With PET-OMat-S (machine-learned potential), we obtain for the Ti-Cr-Cu compound Ti4CrCu3 (P4/mmm, tetragonal) a Voigt–Reuss–Hill shear modulus of 32.58 GPa, a VRH-averaged elastic modulus E of 89.98 GPa, an elastic stiffness coefficient c11 of 157.4 GPa, an elastic stiffness coefficient c12 of 114.8 GPa, an elastic stiffness coefficient c13 of 112.5 GPa and an elastic stiffness coefficient c33 of 142.4 GPa.
Calculations on NbZrInC (P-3m1) with SevenNet-l3i5 (machine-learned potential) yield a Voigt–Reuss–Hill shear modulus of 53.93 GPa, a VRH-averaged elastic modulus E of 141.2 GPa, an elastic stiffness coefficient c11 of 194.3 GPa, an elastic stiffness coefficient c12 of 81.67 GPa, an elastic stiffness coefficient c13 of 87.33 GPa and an elastic stiffness coefficient c33 of 211.6 GPa.